Calculations on a (010)-oriented surface of ZnBa2NAs [P2_1/m] (slab thickness = 8.3 Å) with BEEF-vdW (remark: doubtful: it includes the strain energy of another functional's geometry) yield a surface energy of 0.71 J/m2.